First-principles data

Calculations on In2Ag3Au2 in C2/m with r2SCAN+SOC yield a density of states within about 0.4 eV of the Fermi energy of 0.264 states/eV per atom.

Calculations on a neutral Si-on-vanadium antisite in MoV2Si in P42/mmc (32-atom cell) with GGA-PBEsol (remark: doubtful: the average over energy may be far from the value at the Fermi level itself, and can even change the other way) yield a density of states within about 0.4 eV of the Fermi energy of 0.659 states/eV per atom.